zinc interstitial close to the amorphous Al<sub>2</sub>O<sub>3</sub>/amorphous InGa<sub>3</sub>Zn<sub>2</sub>O<sub>8</sub> interface, 1.6 Å into the amorphous Al2O3 from interface 2, bonded to 4 O at charge +2 | r2SCAN meta-GGA (remark: one site in one model; shallow levels aren't counted) | thermodynamically stable charge state for all Fermi levels in the gap of amorphous InGa<sub>3</sub>Zn<sub>2</sub>O<sub>8</sub> 2 e